RhCdSn (011) surface [Fddd]; RPBE (remark: on (011), nearest to Rh); RPBE energy barrier for dissociative chemisorption of H₂(g) 0.17 eV
Ti₉Pt₂C₈ (0001) surface [R-3m]; RPBE (remark: on (0001), next to Pt); RPBE energy barrier for dissociative chemisorption of H₂(g) 0.67 eV; RPBE transition-state energy for H₂ dissociation 0.67 eV
LaNiGe₃ (100) surface [I4mm]; RPBE (remark: on (100), next to Ni); RPBE energy barrier for dissociative chemisorption of H₂(g) 0.52 eV; RPBE transition-state energy for H₂ dissociation 0.52 eV
Co₂Ni₃P₃ (001) surface [I4/mmm]; RPBE (remark: on (001), next to P); RPBE energy barrier for dissociative chemisorption of H₂(g) 1.10 eV; RPBE transition-state energy for H₂ dissociation 1.10 eV; DFT-RPBE energy of side-by-side H₂ dissociation products -0.33 eV
Ni₂Pt₃Au₂ (001) surface [I4/mmm]; RPBE (remark: on (001), next to Au); RPBE energy barrier for dissociative chemisorption of H₂(g) 0.95 eV; RPBE transition-state energy for H₂ dissociation 0.95 eV; DFT-RPBE energy of side-by-side H₂ dissociation products 0.42 eV